We ran ωB97M-V//ωB97X-D3(BJ) on the gas-phase dissociative electron attachment e⁻ + SiCl3(OiPr) → SiCl3⁻ + OiPr (remark: not checked against measurements) and found that its thermochemical threshold at 0 K is 2.12 eV. When the loss of H⁻ from WHCl on gas-phase electron attachment to leave neutral WCl is calculated with B2GP-PLYP-D3(BJ)//ωB97X-D3(BJ) (remark: not checked against measurements), the thermochemical threshold at 0 K is 2.46 eV. We ran PBE0-D3(BJ)//ωB97X-D3(BJ) on the gas-phase dissociative ionization e⁻ + Et2S2 → CH3CH2SSCH2⁺ (rearranged) + CH3 + 2 e⁻ (parent molecule: diethyl disulfide) (remark: not checked against measurements) and found that its thermochemical threshold at 0 K is 10.16 eV. When the gas-phase dissociative electron attachment e⁻ + GeMe2(tBu) → GeMe(tBu) + CH3⁻ is calculated with PBE0-D3(BJ)//ωB97X-D3(BJ) (remark: not checked against measurements), the thermochemical threshold at 0 K is 2.26 eV. When the gas-phase dissociative ionization e⁻ + AlH(iPr) → AlH⁺ + iPr + 2 e⁻ is calculated with PBE0-D3(BJ)//ωB97X-D3(BJ) (remark: not checked against measurements), the thermochemical threshold at 0 K is 9.71 eV. When the gas-phase dissociative electron attachment e⁻ + GeMe2(OMe) → GeMe(OMe)⁻ + CH3 is calculated with r2SCAN-D4//ωB97X-D3(BJ) (remark: not checked against measurements), the thermochemical threshold at 0 K is 1.00 eV. When the gas-phase dissociative electron attachment e⁻ + GeHMe2Cl → GeMe2Cl + H⁻ is calculated with CCSD(T)//ωB97X-D3(BJ) (remark: not checked against measurements), the thermochemical threshold at 0 K is 2.87 eV. We ran ωB97M-V//ωB97X-D3(BJ) on the gas-phase dissociative ionization e⁻ + Mo(NtBu)H2 → Mo(NtBu)H + H⁺ + 2 e⁻ (remark: not checked against measurements) and found that its thermochemical threshold at 0 K is 16.30 eV. When the formation of the AsOCl⁺/Cl⁻ ion pair in electron collisions with free AsOCl₂ molecules is calculated with B2GP-PLYP-D3(BJ)//ωB97X-D3(BJ) (remark: not checked against measurements), the thermochemical threshold at 0 K is 8.40 eV. When the gas-phase dissociative ionization e⁻ + GeMe2(SiH3) → GeMe2 + SiH3⁺ + 2 e⁻ is calculated with B2GP-PLYP-D3(BJ)//ωB97X-D3(BJ) (remark: not checked against measurements; a structure keeps a stray imaginary mode), the thermochemical threshold at 0 K is 9.97 eV. We ran r2SCAN-D4//ωB97X-D3(BJ) on the NbF₂⁺ + F + 2e⁻ channel in electron ionization of gaseous NbF₃ (remark: not checked against measurements; a ground state's spin is unsure) and found that its thermochemical threshold at 0 K is 14.03 eV. When fragmentation of a free VO molecule into atomic vanadium and the O⁻ anion upon electron capture is calculated with CCSD(T)//ωB97X-D3(BJ) (remark: not checked against measurements; some of this molecule's thresholds have a large triples correction; a ground state's spin is unsure), the thermochemical threshold at 0 K is 5.10 eV. When gas-phase dissociative attachment (e + GaH₂(PH₃) → PH₃ + GaH₂⁻) is calculated with CCSD(T)//ωB97X-D3(BJ) (remark: not checked against measurements), the thermochemical threshold at 0 K is -0.74 eV. When the gas-phase ion-pair formation e⁻ + GeCl3(SMe) → GeCl2(SMe)⁺ + Cl⁻ + e⁻ is calculated with PBE0-D3(BJ)//ωB97X-D3(BJ) (remark: not checked against measurements), the thermochemical threshold at 0 K is 7.86 eV. When the gas-phase ion-pair formation e⁻ + GeMe3(tBu) → GeMe3⁻ + tBu⁺ + e⁻ is calculated with B2GP-PLYP-D3(BJ)//ωB97X-D3(BJ) (remark: not checked against measurements), the thermochemical threshold at 0 K is 8.66 eV. We ran r2SCAN-D4//ωB97X-D3(BJ) on the gas-phase dissociative ionization e⁻ + Ni(EtCp)F → Ni(EtCp)⁺ + F + 2 e⁻ (remark: not checked against measurements; a ground state's spin is unsure) and found that its thermochemical threshold at 0 K is 11.93 eV. When the gas-phase dissociative ionization e⁻ + ZnMe(nBu) → Zn(nBu)⁺ + CH3 + 2 e⁻ is calculated with CCSD(T)//ωB97X-D3(BJ) (remark: not checked against measurements), the thermochemical threshold at 0 K is 9.88 eV. When the gas-phase dissociative electron attachment e⁻ + HNsBu2 → CH3CH2CHNHCH(CH3)CH2CH3 + CH3⁻ (parent molecule: di-sec-butylamine) is calculated with B2GP-PLYP-D3(BJ)//ωB97X-D3(BJ) (remark: not checked against measurements), the thermochemical threshold at 0 K is 3.35 eV. We ran ωB97M-V//ωB97X-D3(BJ) on the gas-phase ion-pair formation e⁻ + YH(OMe)2 → YH(OMe)⁺ + OCH3⁻ + e⁻ (remark: not checked against measurements) and found that its thermochemical threshold at 0 K is 9.17 eV. When the gas-phase dissociative ionization e⁻ + C2F5CH=CH2 → CH2CHCF2CF2 + F⁺ + 2 e⁻ (parent molecule: 3,3,4,4,4-pentafluoro-1-butene) is calculated with PBE0-D3(BJ)//ωB97X-D3(BJ), the thermochemical threshold at 0 K is 22.62 eV. When the gas-phase dissociative ionization e⁻ + AlF3(NCMe) → AlF2(NCMe)⁺ + F + 2 e⁻ (NCMe: acetonitrile) is calculated with B2GP-PLYP-D3(BJ)//ωB97X-D3(BJ) (remark: not checked against measurements), the thermochemical threshold at 0 K is 12.93 eV. When the gas-phase dissociative electron attachment e⁻ + SiF3(SMe) → SiF2(SMe) + F⁻ is calculated with r2SCAN-D4//ωB97X-D3(BJ) (remark: not checked against measurements), the thermochemical threshold at 0 K is 3.40 eV. When the gas-phase ion-pair formation e⁻ + GaMeI2 → GaI2⁻ + CH3⁺ + e⁻ is calculated with PBE0-D3(BJ)//ωB97X-D3(BJ) (remark: not checked against measurements), the thermochemical threshold at 0 K is 9.79 eV. When the gas-phase dissociative ionization e⁻ + Mo(iPrCp)2H → Mo(iPrCp)2 + H⁺ + 2 e⁻ is calculated with r2SCAN-D4//ωB97X-D3(BJ) (remark: not checked against measurements), the thermochemical threshold at 0 K is 16.24 eV. When the gas-phase dissociative ionization e⁻ + WEtCl5 → WEtCl4⁺ + Cl + 2 e⁻ is calculated with PBE0-D3(BJ)//ωB97X-D3(BJ) (remark: not checked against measurements), the thermochemical threshold at 0 K is 9.97 eV. When the gas-phase dissociative ionization e⁻ + SiMe2 → SiMe + CH3⁺ + 2 e⁻ is calculated with r2SCAN-D4//ωB97X-D3(BJ) (remark: not checked against measurements), the thermochemical threshold at 0 K is 13.06 eV. We ran r2SCAN-D4//ωB97X-D3(BJ) on the gas-phase dissociative electron attachment e⁻ + ZnEt2(OH2) → ZnEt(OH2)⁻ (as loosely held pieces) + C2H5 (remark: not checked against measurements) and found that its thermochemical threshold at 0 K is 1.65 eV. We ran PBE0-D3(BJ)//ωB97X-D3(BJ) on gas-phase dissociative attachment (e + Y(SH)₃ → SH + Y(SH)₂⁻) (remark: not checked against measurements) and found that its thermochemical threshold at 0 K is 2.68 eV. When the gas-phase dissociative ionization e⁻ + MoEtCl3 → MoEtCl2 + Cl⁺ + 2 e⁻ is calculated with CCSD(T)//ωB97X-D3(BJ) (remark: not checked against measurements), the thermochemical threshold at 0 K is 16.64 eV. When the gas-phase ion-pair formation e⁻ + ZrCpBr2 → ZrCpBr⁺ + Br⁻ + e⁻ is calculated with B2GP-PLYP-D3(BJ)//ωB97X-D3(BJ) (remark: not checked against measurements), the thermochemical threshold at 0 K is 7.64 eV. We ran ωB97M-V//ωB97X-D3(BJ) on the formation of the AlH(AsH₃)⁺/H⁻ ion pair in electron collisions with free AlH₂(AsH₃) molecules (remark: not checked against measurements) and found that its thermochemical threshold at 0 K is 8.51 eV. We ran CCSD(T)//ωB97X-D3(BJ) on the gas-phase ion-pair formation e⁻ + CHFI2 → CHI2⁺ + F⁻ + e⁻ (remark: not checked against measurements) and found that its thermochemical threshold at 0 K is 8.78 eV.